Calculated properties

We ran r2SCAN+rVV10 on Pt/Cu(111) (single adatom, 1.5% biaxial compression) (remark: this method missed its lab check on metal adatoms) and found that its adsorption energy from the free atom (negative if bound) is -4.718 eV. When an isolated Al adatom on single-layer WSe₂ is calculated with rev-vdW-DF2 (remark: the same calculation in r2SCAN+rVV10 missed its lab check on metal adatoms; the program warned about an electronic state), the adsorption energy from the free atom (negative if bound) is -1.072 eV. We ran RPBE on an Ag adatom on Nb(100) (remark: the same calculation in r2SCAN+rVV10 missed its lab check on metal adatoms) and found that its adsorption energy from the free atom (negative if bound) is -2.404 eV. When the W monomer on Al(111) with a quarter of the first-layer atoms replaced by Ge is calculated with RPBE (remark: the same calculation in r2SCAN+rVV10 missed its lab check on metal adatoms; the adatom is metastable, as it's lower once it enters or rearranges the surface; functionals disagree on its spin; the added element's arrangement is assumed), the adsorption energy from the free atom (negative if bound) is -3.922 eV. When a Hf adatom on Ni(100) is calculated with RPBE (remark: the same calculation in r2SCAN+rVV10 missed its lab check on metal adatoms), the adsorption energy from the free atom (negative if bound) is -6.217 eV. We ran RPBE on an individual Au adatom on Ir(111) at +3% (tensile) in-plane biaxial strain (remark: the same calculation in r2SCAN+rVV10 missed its lab check on metal adatoms) and found that its adsorption energy from the free atom (negative if bound) is -2.559 eV. We ran r2SCAN+rVV10 on an individual Ag adatom on Ti(0001) at +3% (tensile) in-plane biaxial strain (remark: this method missed its lab check on metal adatoms) and found that its adsorption energy from the free atom (negative if bound) is -2.997 eV. When a single W adatom on Mo(110) with Ti in a quarter of its top layer is calculated with PBEsol (remark: the same calculation in r2SCAN+rVV10 missed its lab check on metal adatoms; the added element's arrangement is assumed), the adsorption energy from the free atom (negative if bound) is -7.314 eV. We ran r2SCAN+rVV10 on a single Pd adatom on bare tetragonal W2N(001), of the β-Mo2N type (remark: this method missed its lab check on metal adatoms; the slab's magnetism may be an artefact; the surface is metastable, as it has a lower form) and found that its adsorption energy from the free atom (negative if bound) is -4.803 eV. When an adsorbed Au monomer on clean ZrO₂(-111) (monoclinic phase) is calculated with HSE06+D3(BJ)//r2SCAN+rVV10 (remark: the same calculation in r2SCAN+rVV10 missed its lab check on metal adatoms), the adsorption energy from the free atom (negative if bound) is -1.143 eV. We ran PBEsol on a Rh adatom on Zr(0001) (remark: the same calculation in r2SCAN+rVV10 missed its lab check on metal adatoms; the adatom is metastable, as it's lower once it enters or rearranges the surface) and found that its adsorption energy from the free atom (negative if bound) is -7.492 eV. We ran PBEsol on a Pb adatom on Rh(110) (remark: the same calculation in r2SCAN+rVV10 missed its lab check on metal adatoms) and found that its adsorption energy from the free atom (negative if bound) is -5.267 eV.